Simulation summary

gas-phase reaction AlBr2 → AlBr + Br
functional: PBE0-D3(BJ)
remark: not checked against measurements
reaction enthalpy for bond cleavage at 298 K: 243.0 kJ/mol
ΔS$_{rxn}$ at 298 K and 1 bar: 103 J/(mol K)

amorphous HfO$_2$ surface bearing 6.7 OH groups per nm², reaction [CHO2]* + HfCp(NMe2)3 → NMe2* + [CHO2]Hf(C5H5)(NMe2)2* (HfCp(NMe2)3 = (cyclopentadienyl)tris(dimethylamido)hafnium) at a full inhibitor layer of HCOOH (bound by HCOOH + OH* → CHO2* + H2O; 6.7 per nm²), less one molecule per cell,, 1.19 nm² supercell
functional: rev-vdW-DF2//r2SCAN+rVV10
remark: not checked against measurements; from a constrained structure, not a true saddle; one patch of a glass that a learned potential made; the top may be a constrained point on the way into the layer
energy of the transition state with respect to the separated reactants: -0.26 eV

electron-induced loss of a singly charged hydrogen cation from gas-phase TeH(SH) leaving neutral Te(SH) and 2 free electrons
functional: B2GP-PLYP-D3(BJ)//ωB97X-D3(BJ)
remark: not checked against measurements
thermochemical reaction threshold ΔE(0 K): 16.05 eV

acetylacetone (enol) adsorbed on hydroxylated β-Ga2O3(010), with 5.8 terminal OH and 5.8 bridging OH per nm², coverage 0.73 per nm², intact
functional: r2SCAN+rVV10
remark: at best metastable, as a reacted form is lower in r2SCAN+rVV10
E$_{def}$,surf: 0.31 eV
E$_{def}$(adsorbate): 0.10 eV
interaction energy of the deformed adsorbate and surface: -1.61 eV
non-local dispersion part of the adsorption energy: -0.49 eV

Y- and F-doped o-ZrO$_2$ (Pca2₁), Y on 3.12% of cation sites and F on 1.56% of anion sites, no applied stress, one quasirandom Zr$_{31}$YO$_{63}$F supercell, single-domain homogeneous reversal by way of the T phase (P4_2/nmc)
functional: r2SCAN+rVV10
remark: this method missed its lab check; real films switch at far lower fields
E$_c$ (intrinsic, max. path slope, forward): 10.4 MV/cm
backward intrinsic coercive field (maximum-slope estimate from the switching path): 10.3 MV/cm

gas-phase reaction Zr(MeCp)2Me(OMe) + H2O → Zr(MeCp)2Me(OH) + MeOH
functional: transition-state theory on ωB97M-V//PBE0-D3(BJ)
remark: not checked against measurements; the saddle lies below the separated products; the barrier from the reactants' complex may be much higher
log10(k′/s⁻¹), with k′ the pseudo-first-order rate constant at 100 Pa co-reactant and 200 °C: -0.2
log10(k′/s⁻¹), with k′ the pseudo-first-order rate constant at 100 Pa co-reactant and 300 °C: 0.1
log10(k′/s⁻¹), with k′ the pseudo-first-order rate constant at 100 Pa co-reactant and 400 °C: 0.3

diamond cubic Si [Fd-3m], C on Si's site next to interstitial N, charge 0, spin 1/2, about C1 symmetry, nucleus: Si with 1 N at 1.73 Å, 1 C at 1.91 Å and 1 Si at 2.37 Å, with the most spin
functional: HSE
remark: the isotropic part lacks core polarization
isotropic hyperfine interaction with the ²⁹Si nucleus: -243 MHz
anisotropic part b of the silicon-29 hyperfine interaction (where A∥ = a + 2b): -48.5 MHz

the reaction Ru(chd)* + O* → Ru* + cyclo[CH(O)CH2CH2CHCHCH]* on Ru(10-15), chd: 1,3-cyclohexadiene
functional: r2SCAN+rVV10//rev-vdW-DF2
remark: this method puts whole depositions too far uphill
reaction energy E$_{rxn}$, non-interacting separate adsorbates: 1.45 eV

amorphous In-Ga-Zn oxide (In:Ga:Zn = 4:1:1), O atom (bonded to 2 In and 2 Ga at 1.87 to 2.22 Å), defect-free, quenched sample 4
functional: r2SCAN with semicore states
remark: such values missed their lab check; a learned potential made the glass
nuclear quadrupole coupling constant C_Q of ¹⁷O: 3.06 MHz

gaseous CCl, name: chloromethylidyne radical
functional: ωB97M-V//ωB97X-D3(BJ)
C 2p character of the added electron's orbital in the geometry-optimised anion: 85 %
Cl 3p character of the added electron's orbital in the geometry-optimised anion: 13 %
rms radius of the anion orbital holding the extra electron after geometry relaxation: 1.5 Å

Mo(110) with a 1 ML pseudomorphic Pd cap
functional: GGA-PBEsol
remark: the added element's arrangement is assumed
vacuum work function: 4.59 eV

YCu2Sn2 [P4/nmm]
functional: r²SCAN
lattice parameter a: 4.345 Å
cell parameter along the c axis: 10.723 Å